{"compound": "β-Si3N4", "system": "nearest-neighbor Al(Si)–C(Si) pair, charge 0, spin 1/2, about C1 symmetry, nucleus: C with 3 N at 1.35 to 1.41 Å, part of the defect, 2.58 Å from the atom with the most spin", "method": "DFT-HSE06", "¹³C isotropic hyperfine parameter a_iso [MHz]": 0.16, "axial component b of the carbon-13 hyperfine tensor (A∥ = a + 2b) [MHz]": 0.78, "N↑ − N↓ in the atom's Voronoi cell [electrons]": -0.001}